First-principles data

Task: estimate the DFT-r2SCAN result for NaBaGeTaO$_{6}$ (110) (space group F$\bar{4}$3m, No. 216).
Answer: surface energy 1.11 J/m2

Q: What does DFT-r2SCAN give for CoRu (10$\bar{1}$2) (space group P6$_{3}$/mmc, No. 194)?
A: The surface energy is 2.45 J/m2.

Task: estimate the DFT-r2SCAN result for the (001) surface of K2[B(OH)3](C4H2O4) (space group P212121).
Answer: surface energy 0.15 J/m2

Q: What does DFT-r2SCAN give for Mn$_{3}$Co (100) (space group P4/mmm, No. 123)?
A: The surface energy is 1.99 J/m2.

Task: estimate the r2SCAN+rVV10 result for the (110) surface of CaY2S4 (space group P2/m).
Answer: surface energy 0.79 J/m2

Task: estimate the DFT-r2SCAN result for the (01-15) surface of HfCo3 (space group R-3m).
Answer: surface energy 2.46 J/m2

Q: What does DFT-r2SCAN give for the (001) surface of LiLa3HfTiO9 (space group P21/c)?
A: The surface energy is 1.27 J/m2.

Q: What does DFT-r2SCAN give for MnPdZn (110) (space group P4/mmm, No. 123)?
A: The surface energy is 1.53 J/m2.